Calculations on gaseous HfCp(NEtMe)3 with PBE0-D3(BJ) yield a min. d(Hf-C) (central atom–ligand) of 2.516 Å, a d_max(Hf-C), center to ligand of 2.564 Å, a min. d(Hf-N) (central atom–ligand) of 2.037 Å, a d_max(Hf-N), center to ligand of 2.058 Å, an IAO atomic charge at the Hf centre of 1.33 e and a net atomic charge of the central hafnium atom by Bader partitioning of 2.38 e.
Calculations on gaseous HfCp2(OH)⁻ (singlet, anion of: bis(cyclopentadienyl)(hydroxo)hafnium) with ωB97X-D3(BJ) (remark: more diffuse functions might bind the anion more; the ion is at best metastable) yield a length of the shortest bond between central Hf and ligand C of 2.384 Å, a longest Hf(center)–C(ligand) distance of 2.547 Å, an internuclear separation R(Hf–O) of 2.061 Å, a cyclopentadienyl–hafnium–cyclopentadienyl angle of 139 degrees, a min ∠(Cp–Hf–O) of 109 degrees and a Cp-Hf-O angle (max.) of 112 degrees.
With ωB97X-D3(BJ), we obtain for gaseous HfCp(NH2)2⁺ (singlet, cation of: diamido(cyclopentadienyl)hafnium) a length of the shortest bond between central Hf and ligand C of 2.446 Å, a longest Hf(center)–C(ligand) distance of 2.476 Å, a r(Hf-N) (center to ligand) of 2.003 Å, a ∠(Cp_cent–Hf–N) of 120 degrees and a ∠N–Hf–N of 113 degrees.
With ωB97X-D3(BJ), we obtain for gaseous HfCp2H2 (name: bis(cyclopentadienyl)dihydridohafnium) a length of the shortest bond between central Hf and ligand C of 2.468 Å, a longest Hf(center)–C(ligand) distance of 2.508 Å, a r(Hf-H) (center to ligand) of 1.861 Å, a cyclopentadienyl–hafnium–cyclopentadienyl angle of 135 degrees, a min ∠(Cp–Hf–H) of 103 degrees and a Cp-Hf-H angle (max.) of 104 degrees.